Simulation summary

formula  space group  method  result
hexagonal CsMn2Zn2Sb3  P63/mmc  r²SCAN+rVV10  FM stabilisation energy against the most favourable competing order -185 meV per magnetic atom
triclinic potassium pyrovanadate  P1  r²SCAN  magnetic moment per atom 0.0 μB/atom